Calculated properties

| Compound | System | Theory | Remark | ¹⁷O quadrupole coupling C_Q (eQV_zz/h) [MHz] | Asymmetry η<sub>Q</sub> of the quadrupole coupling tensor |
|---|---|---|---|---|---|
| InGaZnO<sub>4</sub> (amorphous, quench rate = 3 K/ps) | O atom (bonded to 1 In, 1 Ga and 2 Zn at 1.88 to 2.27 Å), quenched sample no. 8, free of defects | r2SCAN | such values missed their lab check; a learned potential made the glass; the sign means little, as η is near 1 | -3.80 | 0.98 |